Calculated properties

the reaction Al(EtCp)Cl* → AlCl* + (EtCp)* on Al/Ru-terminated RuAl(110) by rev-vdW-DF2 (remark: this method missed its lab check; an adsorbate's ring lies on the surface, and has nearly left its metal) -> forward barrier E$_a$,fwd, referenced to the adsorbed reactant 0.11 eV
conversion of Mo(N(CH$_3$)$_2$)4(NH$_2$)* to Mo(N(CH$_3$)$_2$)4* + NH$_2$* on the Mo/N-terminated (001) facet of β-Mo$_2$N by r2SCAN+rVV10//rev-vdW-DF2 (remark: the same calculation in rev-vdW-DF2 missed its lab check; may include the slab's own magnetism) -> forward barrier E$_a$,fwd, referenced to the adsorbed reactant 1.01 eV
reaction Al(CH3CH(CH2)CH3)Cl* → Al(CH3CH(CH2)CH3)* + Cl* on Al/Cu-terminated η2-CuAl(001) (axes b < c < a) by RPBE//rev-vdW-DF2 -> forward barrier E$_a$,fwd, referenced to the adsorbed reactant 0.35 eV
N$_2$O(a) → NO(a) + N(a) on Ru(0001) precovered with 2.9 trimethylenemethane/nm², 1.02 nm² cell, tmm: trimethylenemethane by r2SCAN+rVV10//rev-vdW-DF2 (remark: the same calculation in rev-vdW-DF2 missed its lab check on clean surfaces' barriers) -> forward barrier E$_a$,fwd, referenced to the adsorbed reactant 0.24 eV, reverse activation barrier from the separately adsorbed products 2.34 eV, saddle-point energy with respect to the gaseous reactant -1.07 eV, transition-state destabilization relative to the clean surface, both energies referenced to the gas (positive = less stable) 0.30 eV
the reaction Ir(CH2CHCH2)(CO)3* → Ir(CH2CHCH)(CO)3* + H* on Ir(111) precovered with 7.4 O per nm², 1.61 nm² cell by RPBE//rev-vdW-DF2 (remark: a ligand is bound by another atom than usual; an adsorbed state may be short-lived; the barrier may be far too high, as the path may not begin at the reactant's lowest pose) -> forward barrier E$_a$,fwd, referenced to the adsorbed reactant 1.58 eV
elementary step CH$_3$CH$_2$I* → CH$_2$CH$_2$I* + H* on CO-covered Mo(110) with 10.7 preadsorbed CO per nm², simulation cell of 1.12 nm² in the surface plane by rev-vdW-DF2 (remark: this method missed its lab check on clean surfaces' barriers; the barrier may be too high, as the path starts above the reactants' lowest state; further bonds break past the saddle) -> forward barrier E$_a$,fwd, referenced to the adsorbed reactant 1.16 eV, reverse activation barrier from the separately adsorbed products 0.35 eV, saddle-point energy with respect to the gaseous reactant 0.72 eV
reaction HF* → F* + H* on Ru/Si-terminated CsCl-type RuSi(110) precovered with 10.3 F per nm², simulation cell of 0.97 nm² in the surface plane by rev-vdW-DF2 (remark: this method missed its lab check on clean surfaces' barriers; the surface itself rearranges; the layer rearranges into a lower form than its reference; the layer has a lower arrangement that the search missed; the barrier may be too high, as the path starts above the reactants' lowest state; counts from the reactant's rearranged layer; the top may be too high, as its layer is in a higher form than the reactant's; the search may have missed a lower arrangement of the layer; may include a further rebuilding of the surface; the layer is metastable; a lower path, on which other bonds change too, may exist) -> forward barrier E$_a$,fwd, referenced to the adsorbed reactant 1.83 eV
the reaction Al(Me-amd)(C2H5)* → Al(C2H5)* + Me-amd* on Al/Cu-terminated θ-CuAl2(101), Me-amd: N,N'-dimethylacetamidinate by RPBE//rev-vdW-DF2 (remark: DFT didn't follow the whole path) -> forward barrier E$_a$,fwd, referenced to the adsorbed reactant 0.71 eV